Computed values

Crystal	Space group	Case	Method	Remark	Result
As2GaIn3N2	#35	neutral As on the N site (As_N), calculated in a cell of 32 atoms	DFT (LDA)	-	density of states within about 0.4 eV of the Fermi energy 0.150 states/eV per atom
CN2Ta3	#187	Si at the C position (Si_C), 12.5% Si doping	mTASK	-	density of states within about 0.4 eV of the Fermi energy 0.375 states/eV per atom
Al5HfRh2	#139	-	DFT (LDA)	-	density of states within about 0.4 eV of the Fermi energy 0.387 states/eV per atom
Ti3Ta2NbRu6	I4/mmm	neutral Ti vacancy (site 1 of 2), 24-atom cell	hybrid DFT (HSE06)	-	density of states within about 0.4 eV of the Fermi energy 0.298 states/eV per atom
dizirconium silicide	#140	-	hybrid DFT (HSE06)	-	density of states within about 0.4 eV of the Fermi energy 0.383 states/eV per atom
Cs2PbCrCl6	I4/m	Ag substituting for Pb, 1 in 4	hybrid DFT (HSE06)	doubtful: the run may have ended in a false, metastable or unconverged electronic or spin state	density of states within about 0.4 eV of the Fermi energy 0.090 states/eV per atom
V12CuGe3	Pmmm	-	r²SCAN+D3(BJ)	-	density of states within about 0.4 eV of the Fermi energy 1.197 states/eV per atom
Au8CaPt4	#12	-	r²SCAN+SOC	-	density of states within about 0.4 eV of the Fermi energy 0.456 states/eV per atom
Nb2Ir9Rh	P4/mmm	neutral Rh vacancy, 48-atom cell	hybrid DFT (HSE06)	-	density of states within about 0.4 eV of the Fermi energy 0.544 states/eV per atom
Pt7Ti	#12	Nb at the Ti position (Nb_Ti), 1/4 substitution	SOGGA11	-	density of states within about 0.4 eV of the Fermi energy 0.830 states/eV per atom
NiPtTiZn	#119	-	DFT (r2SCAN)	doubtful: the average over energy may be far from the value at the Fermi level itself, and can even change the other way	density of states within about 0.4 eV of the Fermi energy 0.577 states/eV per atom
Cu4Pd5W	#123	neutral missing W atom (v_W), calculated in a cell of 40 atoms	DFT-PBEsol	-	density of states within about 0.4 eV of the Fermi energy 0.782 states/eV per atom
Se8SnTaZr2	#6	-	HISS	-	density of states within about 0.4 eV of the Fermi energy 0.173 states/eV per atom
CuAu-I-type MnPt	-	Ir at the Pt position (Ir_Pt), 1/16 substitution	MS0	doubtful: the run may have ended in a false, metastable or unconverged electronic or spin state	density of states within about 0.4 eV of the Fermi energy 0.516 states/eV per atom; largest on-site spin moment 3.851 μB
ThMn12	I4/mmm	Mo substituting for Mn (14-fold site), 1 in 24	DFT (r2SCAN)	doubtful	density of states within about 0.4 eV of the Fermi energy 0.809 states/eV per atom; spin polarization ratio near the Fermi energy 5.44 %; total spin magnetic moment of the cell 11.73 μB; largest on-site spin moment 3.884 μB
CN2Nb2W	#187	-	r²SCAN+SOC	-	density of states within about 0.4 eV of the Fermi energy 0.228 states/eV per atom
CrGeNi	#63	neutral Ge on the Cr site (Ge_Cr), calculated in a cell of 24 atoms	DFT (LDA)	-	density of states within about 0.4 eV of the Fermi energy 0.618 states/eV per atom; spin polarization ratio near the Fermi energy -4.58 %; total spin magnetic moment of the cell 1.824 μB; largest on-site spin moment 2.554 μB
LaTa2Ge2C	P4/mmm	-	DFT-PBEsol	-	density of states within about 0.4 eV of the Fermi energy 0.544 states/eV per atom
B2LaOs2	#70	P at the B position (P_B), 1/12 substitution	r²SCAN+D3(BJ)+SOC	-	density of states within about 0.4 eV of the Fermi energy 0.353 states/eV per atom
CaGaSc	#129	Al at the Ga position (Al_Ga), 1/8 substitution	DFT-PBEsol	-	density of states within about 0.4 eV of the Fermi energy 0.790 states/eV per atom
Ta2CN	P-6m2	P substituting for C, 1 in 8	DFT (r2SCAN)	-	density of states within about 0.4 eV of the Fermi energy 0.467 states/eV per atom
AlV3	#223	Ge at the Al position (Ge_Al), 25% Ge doping	DFT-PBEsol	-	density of states within about 0.4 eV of the Fermi energy 1.421 states/eV per atom; spin polarization ratio near the Fermi energy -4.76 %; total spin magnetic moment of the cell 2.541 μB; largest on-site spin moment 0.159 μB
C7Ta3Ti2V2	#166	F at the C position (F_C) (next to 6 Ta), 4.76% F doping	r²SCAN+SOC	-	density of states within about 0.4 eV of the Fermi energy 0.314 states/eV per atom
Fe13Ge3	#221	Os at the Fe position (Os_Fe) (site 2 of 4), 1/26 substitution	r²SCAN+rVV10	-	density of states within about 0.4 eV of the Fermi energy 0.689 states/eV per atom; spin polarization ratio near the Fermi energy -37.00 %; total spin magnetic moment of the cell 63.55 μB; largest on-site spin moment 2.863 μB